delta′-LiAl3 (Pm-3m, no. 221)
functional: optB86b-vdW
bulk modulus: 64 GPa